DFT-HSE06 gives a complex of the Sr vacancy and interstitial H in antiferrodistortive SrTiO3 (charge 0, spin 1/2, about C1 symmetry, nucleus: Sr with 12 O at 2.56 to 2.93 Å, 2.93 Å from the atom with the most spin) (remark: this charge is never the stable one; some of the distortion may be the host's own) a ⁸⁷Sr QCC (eQV_zz/h) of 16.0 MHz, an EFG asymmetry parameter η of 0.56, a N↑ − N↓ in the atom's Voronoi cell of -0.002 electrons, an integrated s spin density inside the atomic PAW sphere of -0.002 electrons and an integrated d spin density inside the atomic PAW sphere of -0.002 electrons.